First-principles data

According to r²SCAN, tetragonal indium (I4/mmm, tetragonal) (body-centred tetragonal structure, in shear on (011) along [1-11], other stresses relaxed) (remark: in r2SCAN the structure is unstable, or nearly so, even before it's strained) has a bond length d of the most stretched In–In pair at a shear strain of 7.4% of 3.556 Å, a bond length d of the most stretched In–In pair at a shear strain of 7.9% of 3.564 Å, a bond length d of the most stretched In–In pair at a shear strain of 8.8% of 3.582 Å and a bond length d of the most stretched In–In pair at a shear strain of 10.5% of 3.618 Å.